Simulation summary

| Formula | Symmetry | Case | Theory | Remark | Result | lab value |
|---|---|---|---|---|---|---|
| tetragonal gadolinium orthovanadate (GdVO₄) | I4₁/a | (001)-oriented surface, d_slab = 5.6 Å | HSE06 | - | ionization potential 8.26 eV | - |
| monoclinic ordered WS₁.₅Te₀.₅ | C2/m | - | HSE12s | - | calculated smallest direct gap 1.713 eV | - |
| YNbSn | P4/nmm | neutral Nb-on-Y antisite, 24-atom cell | PBEsol | - | density of states within about 0.4 eV of the Fermi level 0.793 states/eV per atom | - |
| InGaAl2N4 | C2/m | - | r2SCAN | - | calculated band gap 2.71 eV | - |
| triclinic ordered Sn₀.₈Ge₀.₂S₀.₂Se₁.₈ | P1 | - | r²SCAN+D3(BJ) | - | calculated widest gap near the Fermi level 0.269 eV; calculated gap between filled and empty levels 0.269 eV | - |
| monoclinic Cd₃Mg₃S₅Se | Pm | neutral Mg vacancy (site 1 of 3), 24-atom supercell, referenced to the pure elements | PET-OMat-S (machine-learned potential) | doubtful: this method may have relaxed the cell to another structure than the given one | formation energy 4.47 eV | - |
| tetragonal ordered Ga₀.₁₂₅Al₀.₈₇₅P | P4̄2m | - | r2SCAN | - | calculated widest gap near the Fermi level 1.920 eV; calculated gap between filled and empty levels 1.920 eV | - |
| Hg2WO4 | C2/c | neutral Hg vacancy, 28-atom cell | PBEsol | - | calculated widest gap near the Fermi level 1.390 eV; calculated gap between filled and empty levels 1.390 eV | - |
| tetragonal rubidium calcium trichloride (RbCaCl₃) | P4/mbm | - | LDA | - | calculated smallest direct gap 4.844 eV | - |
| tetragonal W₃V₃N₄ | P4mm | - | PET-MAD-S 1.6 (machine-learned potential) | - | bulk modulus 289 GPa | - |
| rhombohedral GaAl₃P₃Bi | R3m | - | LDA | - | volume 22.4 Å³ per atom | - |
| In3AlAs4 | P3m1 | (11-20) surface, 6.3 Å film | HISS | doubtful: it includes the strain energy of another functional's geometry | surface energy 0.62 J/m² | - |
| orthorhombic ordered Sn₀.₅Ge₀.₂₅Si₀.₂₅ | I2₁2₁2₁ | - | r2SCAN | - | formation energy 0.09 eV per atom | - |
| Mg4Hf2Ti2P3N5 | P1 | - | r2SCAN | - | hole mass (harmonic mean over directions) 0.334 m_e | - |
| Lu2Te3 | Fddd | (001) surface, 18.9 Å film | SOGGA | - | calculated band gap 0.71 eV | - |
| rhombohedral Ni₂AgAsO₆ | R3 | Pb dopant on an Ag site, 1 of 4 replaced | r2SCAN | - | substitution energy -1.89 eV | - |
| orthorhombic ordered SrAg₂Sn₀.₅Ge₁.₅ | C222 | Li dopant on an Ag site (site 1 of 3), 1 of 12 replaced | r²SCAN+rVV10+SOC | doubtful: it includes the strain energy of another functional's geometry | substitution energy -0.36 eV | - |
| tetragonal Al₄Pd₃PtLa₂ | P4̄m2 | Ni dopant on an Al site (site 2 of 3), 1 of 16 replaced | r2SCAN | - | substitution energy 1.39 eV | - |
| orthorhombic ordered In₀.₂Ga₀.₈Sb | Imm2 | - | r2SCAN | - | formation energy -0.22 eV per atom | - |
| trigonal Pt₂MgSrSi₂ | P3̄m1 | - | PBEsol | without LO-TO splitting | highest zone-center phonon frequency 340 cm⁻¹ | - |
| trigonal Ni₃Pd₄Co | P3m1 | - | PBEsol | - | lattice constant a 2.632 Å; lattice constant c 16.93 Å; density 10.80 g/cm³; mean distance to the nearest neighbour 2.518 Å; shortest distance between two atoms 2.424 Å | - |
| BaCaCu2Si2 | P-3m1 | - | AM05 | - | density of states within about 0.2 eV of the Fermi level 0.737 states/eV per atom; shear modulus (Hill average) 29.13 GPa; Young's modulus (Hill average) 75.37 GPa; elastic constant C11 117.1 GPa; elastic constant C12 51.25 GPa; elastic constant C13 46.32 GPa | - |
| trigonal Zn₂Cu₂Sr₃As₄ | P3̄m1 | Hg dopant on a Cu site, 1 of 6 replaced | PBEsol | - | substitution energy 0.81 eV | - |
| cubic OsLaRa₂O₆ | Fm3̄m | - | PBEsol | not the ground state | density of states within about 0.2 eV of the Fermi level 0.259 states/eV per atom; spin polarisation near the Fermi level 51.74 %; shear modulus (Hill average) 57.35 GPa; Young's modulus (Hill average) 150.9 GPa; elastic constant C11 263.9 GPa; elastic constant C12 73.12 GPa | - |
| trigonal Al₃BN₂P₂ | P3m1 | (112̄0)-oriented surface, d_slab = 6.6 Å | r²SCAN+D3(BJ)-ATM | - | ionization potential 5.34 eV | - |
| MgCdZn2Te4 | R3m | (11-20) surface, 6.6 Å film | r²SCAN+D3(BJ)-ATM | - | calculated smallest direct gap 2.294 eV | - |
| tetragonal PdY₅Te₄ | I4/m | (110)-oriented surface, d_slab = 13.4 Å | r2SCAN | - | surface energy 0.57 J/m² | - |
| tetragonal Ru₂LaBaGe₂ | P4mm | Ni dopant on a Ru site, 1 of 8 replaced | r2SCAN | - | lattice constant a 4.302 Å; lattice constant c 7.993 Å; mean distance from the doped site to its 4 nearest neighbours 2.470 Å; change in volume per atom -0.827 % | - |
| tetragonal tungstia (WO₃) | P4/nmm | - | HSE06 | - | calculated widest gap near the Fermi level 1.714 eV; calculated gap between filled and empty levels 1.714 eV | WO3 (monoclinic, P21/c): band gap = 2.79 eV (powder, sheet-like crystals with predominant {002} facets) |
| monoclinic Mn₆Ca₃S₂I₁₆ | C2/m | two dopants in close proximity | r²SCAN+rVV10 | - | net spin moment of the cell 28 μB; largest spin moment on one atom 4.626 μB; interaction energy of the pair (negative for attraction) -0.692 eV | - |
| monoclinic Sn₂ZnSr | P2₁/m | (110)-oriented surface, d_slab = 9.8 Å | PBEsol | doubtful: the cells may differ in a second way, such as a distortion that only some of them made, so their differences needn't come from the stated change | density of states within about 0.2 eV of the Fermi level 0.376 states/eV per atom | - |
| monoclinic Zr₃PbO₇ | P2₁/m | N dopant on an O site (site 6 of 7), 1 of 28 replaced | SevenNet-l3i5 (machine-learned potential) | - | substitution energy 4.41 eV | - |